Simulation summary

We ran DFT-r2SCAN on rhombohedral SrSnF$_6$ (strontium tin fluoride) in R$\bar{3}$m and found that its hole mass (harmonic mean over directions) is 2.719 m_e.
We ran r²SCAN+D3(BJ) on monoclinic Sb$_4$As$_2$TeS$_3$ in Cm ([010] axis strained uniaxially by -0.8%) and found that its calculated band gap is 0.33 eV.
We ran DFT-r2SCAN on chalcopyrite AgGaTe$_2$ (under biaxial strain of +0.5% in the (001) plane) and found that its mean electron mass is 0.08 m_e.
We ran DFT-PBEsol on BaLuCuFeO5 in P4mm (remark: not the ground state) and found that its energy of formation is -2.17 eV/atom.